formula & space group & case & theory & remark & energy of substitution [eV] \\
\hline
rhombohedral ordered In$_{1.5}$Ga$_{0.5}$O$_{3}$ & No. 148 & tin incorporated on the gallium sublattice (SnGa) (site 1 of 2), substitution level 1/4 & DFT-HSE06 & doubtful: it includes the strain energy of another functional's geometry & 2.00 \\